## C₁₂H₁₄Cl₂N₂OS (P1̄, no. 2)
r²SCAN+rVV10 results
per-atom electron population of the occupied C(2p) states: 2.7
C 2p-band center vs. VBM (occupied states): -5.13 eV
per-atom electron population of the occupied H(1s) states: 0.6
H 1s-band center vs. VBM (occupied states): -5.35 eV
per-atom electron population of the occupied O(2p) states: 4.6
O 2p-band center vs. VBM (occupied states): -3.96 eV

## CrTi(PO₄)₂ (P1, no. 1)
HSE06 results
theoretical minimum direct band gap: 1.63 eV

## CuPuBr₆ (C2/m, no. 12)
r²SCAN+U+rVV10 results
ΔEf: -1.12 eV/atom

## Fe₂Ni (C2/m, no. 12)
r2SCAN results
average Bader charge of Fe: 0.17 e
average Bader charge of Ni: -0.33 e

## LaIrAl (Pnma, no. 62), 193Ir Mössbauer spectrum
r2SCAN results
δIS (Ir, rel. to Ir metal): 1.05 mm/s

## Mg3PtIn3Ge2 (P-62m)
r2SCAN results
ΔEf: -0.31 eV/atom

## Pt2IrO6 (C2/m)
HSE06 results
largest unsigned sphere-projected magnetic moment among iridium sites: 0.50 μB

## Sr₂Cu₃Si₅ (Ibam, no. 72)
r2SCAN results
interband contribution to ε2 at 3 eV: 16
interband contribution to ε2 at 5 eV: 8.0

## SbP₂ (C2/m, no. 12)
r²SCAN+rVV10 results
per-atom electron population of the occupied Sb(5s) states: 1.8
occupied Sb 5s band center relative to the Fermi level: -9.26 eV
per-atom electron population of the occupied Sb(5p) states: 3.0
occupied Sb 5p band center relative to the Fermi level: -3.88 eV
per-atom electron population of the occupied P(3p) states: 3.4
occupied P 3p band center relative to the Fermi level: -4.40 eV

## YFeCo3B (P6/mmm)
r2SCAN results
iron electric field gradient (Vzz): -5.66 ×10²¹ V/m²
EFG asymmetry (Fe): 0.00
cobalt electric field gradient (Vzz): 3.34 ×10²¹ V/m²
EFG asymmetry (Co): 0.19
modulus of the cobalt nuclear quadrupole coupling e²Qq/h: 33.9 MHz
highest zero-field quadrupole resonance frequency of the Co nuclei: 7.24 MHz

## LaRh₂Sn (R3̄m, no. 166)
r2SCAN results
absorption cross section per unit volume of a small sphere in water from 400 to 700 nm: 16 μm²/μm³
absorption cross section per unit volume of a small sphere in water from 700 to 1350 nm: 6.3 μm²/μm³

## Al₅Sb₃Se₃ (Pmm2, no. 25)
r²SCAN+rVV10 results
electron density-of-states effective mass: 0.29 mₑ
conduction band effective density of states Nc at 300 K: 4e+18 per cm³
energy separation to the next conduction band: 0.41 eV
valence-band hole effective mass: 0.31 mₑ
hole density-of-states effective mass: 0.94 mₑ
NV (300 K): 2.3e+19 per cm³

## SrMg₆Cu₂ (P4/mmm, no. 123)
r2SCAN results
modulus of the copper nuclear quadrupole coupling e²Qq/h: 9.48 MHz
highest zero-field quadrupole resonance frequency of the Cu nuclei: 4.74 MHz

## BaPt₄Sn₁₂ (Im3̄, no. 204)
r2SCAN results
barium electric field gradient (Vzz): 0.00 ×10²¹ V/m²
tin electric field gradient (Vzz): 11.7 ×10²¹ V/m²
EFG asymmetry (Sn): 0.62

## Ba₂Cu₃VS₆ (C2/c, no. 15)
HSE06 results
theoretical band gap: 1.55 eV

## La₆PtSe₂S₃ (C2/m, no. 12)
r²SCAN+rVV10 results
Drude plasma frequency: 2.26 eV
Fermi velocity vF (rms): 3.36 ×10⁵ m/s
resistivity–mean free path product (ρλ): 35.3 ×10⁻¹⁶ Ω m²
lowest Drude plasma frequency: 1.50 eV
maximum plasma frequency: 2.67 eV
resistivity–mean free path product along the best axis: 27.8 ×10⁻¹⁶ Ω m²

## Ba4PtCu3 (Pmm2)
r2SCAN results
hyperbolic window width: 0.00 eV
average imaginary part of the interband relative permittivity (800–2500 nm): 20

## Zn₂InGa₈ (Cm, no. 8)
r2SCAN results
D(EF): 0.30 per eV per atom

## LaBi3O4Br4 (Amm2)
r²SCAN+rVV10 results
energy above the convex hull: 4 meV atom⁻¹
energy of cohesion: 4.23 eV/atom
ρ: 7.56 g/cm^3
formation energy with SOC: -1.686 eV/atom

## Mg₃Rh₂Ga (Fd3̄m, no. 227)
r2SCAN results
Rh-4d N(EF) per eV per Rh atom: 0.38
Ga-4s N(EF) per eV per Ga atom: 0.10
Ga-4p N(EF) per eV per Ga atom: 0.36

## Zn3Mn2O7 (Cmc21)
r²SCAN+U results
volume: 9.6 Å³ per atom

## CuGeTe₄ (C2/m, no. 12)
r²SCAN+rVV10 results
ΔEf: 0.03 eV/atom

## PuScSn₆ (P4/mmm, no. 123)
r2SCAN results
mean Bader atomic volume of plutonium: 22.6 Å3
mean Bader atomic volume of scandium: 13.4 Å3
mean Bader atomic volume of tin: 27.3 Å3

## CsCl-type TmSb
r²SCAN+rVV10 results
D(EF): 0.45 per eV per atom

## Ac₃AgSiS₇ (P6₃, no. 173)
r2SCAN results
dNN(Si–S): 2.11 Å
dNN(Ag–S): 2.48 Å
dNN(Ac–S): 3.02 Å

## Sc₄Rh₂AuIn (R3̄m, no. 166)
r2SCAN results
D(EF): 0.67 per eV per atom

## Hf₄Co (I4/m, no. 87)
r2SCAN results
mean Bader atomic volume of hafnium: 19.8 Å3
mean Bader atomic volume of cobalt: 19.4 Å3

## CsTlAgCl₄ (Cmcm, no. 63)
r²SCAN+rVV10 results
unscreened intraband plasma energy: 1.77 eV
smallest principal Drude plasma energy ħω_p: 0.32 eV
lowest bulk plasmon energy: 1.59 eV
width of the transparency window above the plasmon: 0.35 eV
solar absorptance at zero transmittance: 73 %
fraction of daylight transmitted by a 10-nm-thick film: 90 %

## SrCaCr(PO4)2 (P-1)
r²SCAN+U results
electron m* at 9° relative to [110]: 12 mₑ
electron effective mass at 17° from c*: 31 mₑ

## PbSn₂GeBr₈ (P2/m, no. 10)
HSE06 results
theoretical minimum direct band gap: 2.46 eV
theoretical SOC-corrected band gap: 1.87 eV
theoretical Eg^dir (with SOC): 2.18 eV

## NaMnBr₄ (C2/c, no. 15)
r²SCAN+U+rVV10 results
hole density-of-states effective mass: 5.8 mₑ
NV (300 K): 3.5e+20 per cm³
energy separation to the next valence band of the same spin: 0.00 eV

## Ge₂TeS₂ (Cc, no. 9)
r²SCAN+rVV10 results
average Bader charge of Ge: 0.84 e
average Bader charge of Te: -0.16 e
average Bader charge of S: -0.76 e